Computed values

Calculations on a neutral missing N atom (v_N) (next to 2 Ge and 1 Hf) in HfGe5N8 (I-4) (28-atom supercell, elemental reference states) with DFT (PBEsol) yield a defect formation energy of 1.61 eV.